compound  symmetry  method  remark  formation energy per atom [eV atom⁻¹]
Ge2NPO  Cc  AM05  doubtful: it includes the strain energy of another functional's geometry  -0.3